Calculated properties

compound  symmetry  case  method  remark  electron effective mass [m_e]  experiment
Li₂ZnBr₂I₂  P1, no. 1  uniaxial [010] strain of -1%  DFT (PBEsol)  -  0.36  -
As₂SO₂  C2, no. 5  ε_biax = +1.5% in the (001) plane  GLLB-SC  -  0.96  -
BaLuO6I  P312  -  hybrid DFT (HSE06)  -  0.58  -
Al₂GeSe  I4̄2d, no. 122  -  DFT (PBEsol)  -  0.32  -
Ga2Te2ClBr  P1  P1 order  r2SCAN+D3(BJ)  -  0.34  -
Mo₃S₂Se₄  Cm, no. 8  -  r2SCAN+D3(BJ)  doubtful  0.64  -
Ga₄Al₂AsSb₅  C2, no. 5  -  DFT (r2SCAN)  doubtful  0.06  -
wurtzite zinc telluride  P6₃mc, no. 186  +2% strain along [112̄0], no Poisson relaxation  DFT (LDA)  -  0.08  unstrained ZnTe (phase not stated): electron mass = 0.122 m_e (3.5 K, cyclotron resonance)
Pb₄Zn₂S₃Te₃  P3m1, no. 156  pressure: 3 GPa  DFT (PBEsol)  -  0.63  -
Ga5Al3As8  R3m  -  DFT (PBEsol)  -  0.05  -
Rb₂PdH₆  Fm3̄m, no. 225  -  hybrid DFT (HSE06)  -  0.68  -
pyrite-type GeN₂  -  uniaxial [111] strain of -3%  TASK  doubtful  0.52  -
Rb₃PoF  Pm3̄m, no. 221  -  DFT (r2SCAN)  -  0.23  -
Hf₂TiSiC₄  P3m1, no. 156  P3m1-ordered, unlike-pair fraction 30%  DFT (r2SCAN)  -  0.71  -
Bi₆WO₁₂  R3̄, no. 148  -  DFT (r2SCAN)  -  0.85  -
Pb3CdSnTe5  R3m  +1.6% biaxial strain in the (0001) plane, other dimensions held  DFT (r2SCAN)  -  0.14  -